{"compound": "cubic Mn2O7Y2(111) surface", "space_group": "Fd-3m, no. 227", "method": "r2SCAN", "remark": "may be polar", "surface energy [J/m2]": 1.45}
{"compound": "orthorhombic nickel digermanide(110) surface", "space_group": "Cmce, no. 64", "system": "no spin", "method": "RPBE", "surface energy [J/m2]": 0.61}